First-principles data

Formula; Case; Method; Remark; Gibbs free energy of association of the separated reactants into the reactant complex at 25 °C [kJ mol⁻¹]; ΔG(separated reactants → intermediate) at 25 °C, with the bond still intact and a new ligand other than water on the metal [kJ mol⁻¹]; Gibbs free energy of TS2 (Zr–O bond cleavage) relative to the separated reactants at 25 °C [kJ mol⁻¹]; Gibbs free energy change from the separated reactants to the product complex at 25 °C [kJ mol⁻¹]
Zr–O bond-breaking reaction of Zr(OH)₃-OZr(OH)₃ (ZrO₂ cluster model) in water with NH₂OH as the O-nucleophile; 1 M etchant, 3 more waters treated explicitly, bond from the metal to the incoming group forms first; ωB97M-V/C-PCM//B3LYP-D4; "this method missed its lab check; includes the metal's uptake of water; the metal may hold too few waters; forms with a further bridge, which can be much lower, were left out"; -87.0; -140.5; -75.4; -112.5